Calculated properties

HSE06 hybrid DFT gives cubic K2MnCl6 (potassium hexachloromanganate(IV)) (space group Fm-3m, cubic) a theoretical energy gap of 2.00 eV. optB88-vdW gives Ga substituting for Si in Pt5AgSi (space group P4/mmm) (1 in 4) an electronic density of states near the Fermi level (within about 0.4 eV) of 0.753 states/eV per atom. optPBE-vdW gives the (11-20) face of hexagonal KLuO2 (space group P63/mmc, hexagonal) (6.7 Å thick film) an electron affinity χ of 1.77 eV. HSE06 hybrid DFT predicts that a Fe_Pd center in hexagonal SrPd3CuB (space group P6/mmm, hexagonal) (1/18 substitution) has an electronic density of states near the Fermi level (within about 0.4 eV) of 0.259 states/eV per atom, a spin polarization ratio near the Fermi energy of -8.21 %, a total spin moment ms of the cell of 2.008 Bohr magnetons and a highest spin moment of any atom of 2.691 Bohr magnetons. HSE06 hybrid DFT gives the (0001) face of rhombohedral TiMo4 (space group R-3m, rhombohedral) (18.1 Å thick film) a theoretical energy gap of 0.00 eV. SCAN gives a neutral V_Sc center (site 2 of 4) in orthorhombic Y2Sc4InN7 (space group Imm2, orthorhombic) (28-atom supercell) (remark: doubtful: the moment doesn't fit the electron count, so bands are partly filled on this k-mesh) a theoretical largest energy gap near the Fermi level of 0.685 eV and a theoretical E_gap (HOMO-LUMO) of 0.000 eV. SOGGA gives the (10-10) face of hexagonal Mg3La3Ir2Au (space group P-62m, hexagonal) (13.1 Å thick film) a workfunction of 2.38 eV. r2SCAN meta-GGA predicts that cubic MgCdGe (space group F-43m, cubic) has a density ρ of 5.267 g/cm^3, a mean NN distance of 2.778 angstrom, an average distance between Mg and its 4 nearest neighbours of 2.778 angstrom and an average distance between Cd and its 4 nearest neighbours of 2.778 angstrom. optB88-vdW gives a neutral Nb vacancy in a sheet of TaNbAgS4 (28-atom cell, from the pure elements) (remark: doubtful: it includes the strain energy of another functional's geometry) an energy of formation of 4.62 eV. r2SCAN meta-GGA gives the (010) face of wurtzite-derived zinc titanium nitride (16.2 Å thick film) an IP of 4.61 eV. PET-OMat-S (machine-learned potential) gives a Si_Tl center in monoclinic TlTe (thallium monotelluride) (space group C2/c, monoclinic) (1/16 substitution) an energy of substitution of 1.15 eV. DFT-LDA gives cubic Sc3TiN4 (space group Pm-3m, cubic) an electronic density of states near the Fermi level (within about 0.4 eV) of 0.175 states/eV per atom. vdW-DF2 predicts that the (110) face of orthorhombic MoPd2Si3 (space group Pmc21, orthorhombic) (9.6 Å thick film) has a workfunction of 4.96 eV. vdW-DF3-opt2 predicts that a slab cut parallel to the (100) plane of W2RuNi (t_film ≈ 8 Å, surface ∥ parent {110}_tet, Co replacing the outermost Ni) has an electronic density of states near the Fermi level (within about 0.2 eV) of 1.116 states/eV per atom. SevenNet-0 (machine-learned potential) predicts that orthorhombic Sr2Mg5Ag5 (space group Pmmm, orthorhombic) has a Voigt–Reuss–Hill shear modulus of 19.26 GPa, a VRH Young's modulus of 50.69 GPa, a Poisson's ratio (Hill) of 0.316, a longitudinal wave velocity of the polycrystalline aggregate of 3.837 km/s, a transverse wave speed cT in a polycrystalline solid of 1.991 km/s and an elastic Debye temperature θD of 230.6 K. PET-OMat-S (machine-learned potential) predicts that tetragonal RuCo2GeSi2 (space group P4mm, tetragonal) has a mean atomic volume of 12.1 Å³ per atom.